DFT results

DFT-r2SCAN run on amorphous InGaZnO₄ cooled from the melt at 3 K/ps, O atom (bonded to 1 Ga and 2 Zn; 3.01 Å from the defect) at interstitial H (charge -1; as a hydroxyl; nearest metals Zn at 2.5 Å, Ga at 2.7 Å, Ga at 2.8 Å, Zn at 2.8 Å and In at 2.9 Å) (remark: not checked against measurements; a learned potential made the glass; metals trap two of the electrons, and in HSE06 such forms are almost never as stable as charge +1; without the cell's charged background, about 0.2 eV higher per unit of positive charge; with the core hole its sign may differ) finished: initial-state chemical shift of the O 1s binding energy from its mean in the defect-free film = -0.36 eV, defect-induced initial-state shift in the O 1s binding energy of the same atom = -0.06 eV